First-principles data

With r²SCAN+U, we obtain for trigonal Ni₆O₅(O₂) (space group P3̄m1) a V/N of 9 Å³/atom. With r2SCAN meta-GGA, we obtain for cubic LiNi₂Al (space group Fm3̄m) a V/N of 11 Å³/atom.